{"compound": "splitting of surface-bound Si3H8 into adsorbed SiH3SiHSiH3 and one hydrogen adatom on the silicon-terminated (10-12) face of NbSi2 precovered with 5.2 iodine atoms per square nanometer", "system": "1.53 nm² surface supercell", "method": "optB88-vdW//rev-vdW-DF2", "remark": "the same calculation in rev-vdW-DF2 missed its lab check on clean surfaces' barriers; the layer rearranges into a higher form than its reference, and a lower one may exist; it binds differently on the clean surface", "change in transition-state energy from the clean surface, with both energies relative to the gas [eV]": 0.71}
{"compound": "bare anatase TiO2(101)", "system": "Cl atom (bonded to Ti of the surface) of reacted SiHCl3 (split into Cl2HSi (on O and Ti) and Cl (on Ti)), coverage 0.86 per nm²", "method": "r2SCAN ΔSCF on r2SCAN+rVV10 geometries", "remark": "its lab check passed, but had no case like this; other products may be lower", "Cl 2p3/2 binding energy (referenced to the vacuum level of the adsorbate-free surface, calibrated to one measured line) [eV]": 203.21}
{"compound": "amorphous In-Ga mixed oxide with a molar In-to-Ga ratio of 2:1", "system": "Ga atom (bonded to 4 O; 2.40 Å from the defect) at interstitial H (charge -1; as H on metal; nearest metals In at 1.8 Å, In at 2.0 Å, Ga at 2.4 Å, Ga at 3.3 Å and Ga at 3.6 Å)", "method": "HSE06 on r2SCAN geometries", "remark": "such values missed their lab check; a learned potential made the glass; usually not the lowest form at this charge", "⁷¹Ga quadrupole coupling C_Q (eQV_zz/h) [MHz]": -8.8}
{"compound": "H2O2 adsorbed on bare β-Si3N4(0001)", "system": "coverage 0.67 per nm², intact", "method": "rev-vdW-DF2//r2SCAN+rVV10", "remark": "not checked against measurements; the surface is metastable, as it has a lower form; at best metastable, as a reacted form is lower in r2SCAN+rVV10", "adsorption energy, defined as E(adsorbate/surface) − E(surface) − E(free adsorbate) [eV]": -1.82}
{"compound": "polar orthorhombic (Pca21) ZrO2 with Nd on 6.25% of the cation sites and compensating vacancies on 1.56% of the O sites", "system": "(111) film, in-plane biaxial strain +2%, a single quasi-random Zr30Nd2O63 configuration", "method": "r2SCAN+rVV10", "remark": "not checked against measurements", "orientationally averaged static dielectric constant, clamped cell": 30.1, "clamped out-of-plane dielectric constant of the film (static)": 28.9, "⟨ε∞⟩": 4.99, "static k value along the long a-axis at fixed strain": 23.0, "static dielectric constant along b at fixed strain": 30.6, "εc at fixed strain (static, polar axis)": 36.7}
{"compound": "amorphous Ga-Zn mixed oxide with a molar Ga-to-Zn ratio of 5:1", "system": "hydroxyl's O at interstitial H (charge -1; with two electrons trapped on metals)", "method": "HSE06 on r2SCAN geometries", "remark": "such values missed their lab check; a learned potential made the glass; some sites may ionize in a larger cell; some sites aren't minima in HSE06; most sites include a lasting rearrangement of the glass", "¹⁷O NMR quadrupolar coupling magnitude abs(C_Q), averaged over 36 sites [MHz]": 6.38, "36-site minimum of the magnitude of C_Q = eQV_zz/h for O-17 [MHz]": 3.35, "¹⁷O NMR quadrupolar coupling magnitude abs(C_Q), highest of 36 sites [MHz]": 8.10, "1σ dispersion in the magnitude of C_Q (e²qQ/h) for ¹⁷O over 36 sites [MHz]": 1.16, "mean magnitude of the nuclear quadrupole coupling constant C_Q of ¹⁷O over the 20 sites bonded to 2 Ga [MHz]": 6.68, "mean abs(C_Q) of ¹⁷O bonded to 2 Ga and 1 Zn (6 sites) [MHz]": 4.89}
{"compound": "pristine (10-10) surface of wurtzite ZnO", "system": "ordered monolayer of the phosphonic acid C12H24F3O3P (R-PO(OH)2 → RPO3H* + H*, R = 12,12,12-trifluorododecyl, H* on a surface anion), coverage 2.98 molecules nm⁻², 1 per surface cell", "method": "optB88-vdW on rev-vdW-DF2 geometries", "remark": "not checked against measurements", "energy of reaction per attached molecule starting from the unfunctionalised substrate and the gas (negative if downhill) [eV]": -4.65}
{"compound": "reaction dmap* → CH3CHCH2N(CH3)CH3* + O* on Al/Cu-terminated θ-CuAl2(101)", "system": "dmap: 1-dimethylamino-2-propoxide", "method": "rev-vdW-DF2", "remark": "the barrier may be too low, as DFT didn't follow the whole path", "length of the breaking C-O bond in the transition state [Å]": 2.32, "absolute value of the transition-state imaginary frequency, frozen slab [cm⁻¹]": 57, "Bader charge on the adsorbate in the transition state (net) [e]": -1.53, "ZPE(TS) − ZPE(reactant state) [eV]": -0.16}
{"compound": "bare Ir(111)", "system": "ordered monolayer of the alcohol C12H26O (R-OH → RO* + ½ H2, R = dodecyl), 3.93 molecules per nm², 1 per cell", "method": "optB88-vdW on rev-vdW-DF2 geometries", "remark": "this kind of calculation missed its lab check; such changes were mostly too negative; noisy by about 0.05 eV", "ΔWF upon coating [eV]": -1.23}
{"compound": "amorphous In-Ga mixed oxide with a molar In-to-Ga ratio of 1:2", "system": "O atom (bonded to 3 Ga; 3.82 Å from the defect) at an O vacancy (charge 0; the missing O was bonded to 3 Ga; nearest metals Ga at 1.5 Å, In at 2.2 Å, Ga at 2.8 Å, Ga at 2.9 Å and Ga at 3.4 Å)", "method": "LAK on r2SCAN geometries", "remark": "such values missed their lab check; a learned potential made the glass", "C_Q(¹⁷O) [MHz]": 5.59}
{"compound": "amorphous mixed oxide of indium, gallium and zinc in the atomic proportions 1:1:2", "system": "O atom (bonded to 2 Ga and 1 Zn at 1.84 to 2.03 Å), defect-free, melt-quenched sample 8", "method": "r2SCAN with semicore states", "remark": "such values missed their lab check; a learned potential made the glass", "C_Q(¹⁷O) [MHz]": 3.91}
{"compound": "wurtzite Zn0.67Mg0.33O:Sn with 4.17% cation-site substitution and 4.17% of cation sites vacant for charge compensation", "system": "zero stress, one Zn28Mg16Sn2O48 SQS supercell, best unconstrained minimum-energy path found for switching 48 f.u.", "method": "r2SCAN+rVV10", "remark": "not checked against measurements", "ΔEsw (switching barrier) [meV per formula unit]": 13.2}